crystal & symmetry & case & theory & remark & result \\
\hline
diamond-cubic Ge & Fd-3m & vacancy of Ge next to interstitial F, in its lowest form at each charge & DD-r2SCAN & the spin is unsure & transition level ε(−/0) measured from the VBM 0.24 eV; pressure coefficient of the (0/-1) charge transition level with respect to the valence band edge 9 meV/GPa; d(E_C − E_T)/dp, 0/-1 level 39 meV/GPa \\
low quartz (SiO2) & - & complex of a hafnium-for-silicon substitution and fluorine at an interstitial site, N↑ − N↓ equivalent to 0 μB at q = +1 and 1 μB at q = 0, higher-lying local minimum at q = +1 & HSE06 & the same atoms are lower as another defect; one vibration describes it poorly; from an extrapolated curve; such barriers missed their lab check, and real ones can be far lower & classical thermal barrier for electron capture from the 1D configuration-coordinate model, starting charge state +1 0.47 eV \\
polar orthorhombic (Pca21) HfO2 with Si on 3.12% of the cation sites and Ce on 3.12% of the cation sites & - & stress-free, one Hf30SiCeO64 SQS, most favourable unconstrained ferroelectric reversal path identified in a cell of 32 f.u. & PBEsol & not checked against measurements; the saddle is unconfirmed & barrier height for polarization switching 28.3 meV per formula unit \\
4H-SiC & #186 & complex of a sulfur-for-carbon substitution and nitrogen at an interstitial site, C_h site, net magnetic moment 0 μB at q = +1 and 1 μB at q = 0, not the lowest-energy form but a metastable one at q = 0 & HISS & one charge is never the lowest (negative U); from an extrapolated curve; such barriers missed their lab check, and real ones can be far lower & classical thermal barrier for electron capture from the 1D configuration-coordinate model, starting charge state +1 0.02 eV; Marcus-theory energy barrier to electron capture, initial charge +1 0.04 eV \\
gaseous CHF2CH2 & - & name: 2,2-difluoroethyl radical & binary-encounter-Bethe (BEB) theory on G0W0 levels//ωB97X-D3(BJ) & not checked against measurements & total electron-impact ionization cross section at 12 eV 0.0931 Å²; total electron-impact ionization cross section at 15 eV 0.329 Å²; total electron-impact ionization cross section at 20 eV 1.37 Å²; total electron-impact ionization cross section at 30 eV 3.56 Å²; total electron-impact ionization cross section at 50 eV 5.84 Å²; total electron-impact ionization cross section at 70 eV 6.68 Å² \\
zinc-blende Si0.5Ge0.5 & #216 & complex of a phosphorus-for-germanium substitution and a phosphorus-for-silicon substitution, an ordered alloy, charge +1, spin 1/2, about C3v symmetry, nucleus: Si with 4 Ge at 2.39 to 2.40 Å, 3.87 Å from the atom with the most spin, mean of 3 alike & HSE06 & - & integrated spin magnetization in the atom's Voronoi volume 0.019 electrons; atomic s spin population ρ_s (PAW sphere) 0.002 electrons; p-orbital spin population in the atom's PAW sphere 0.004 electrons; d contribution to the site's PAW-sphere spin magnetisation 0.001 electrons \\
the aqueous cleavage of the Si-N bond of SiF3-NHCH3 (a cluster model of SiCN) by HF2⁻ & - & 3 further explicit waters, etchant at 1 mol/L, associative path & r2SCAN-D4/SMD//B3LYP-D4 & this method missed its lab check; the change with temperature is unreliable; ωB97M-V's Si-N barriers are far below those from measured etch rates & log10 of the reaction rate per bond in 1/s from the Eyring equation at 80 °C with 1 M etchant 4.5 \\
Ni(CH3CH(CH2)CH3)(tmeda)Cl adsorbed on Al-terminated NiAl(100) & - & tmeda: tetramethylethylenediamine & rev-vdW-DF2 & this method missed its lab check; some starts fell apart, so it may be short-lived & reaction energy of formation from solid nickel and the gases CH4, NH3, HCl and H2 6.33 eV \\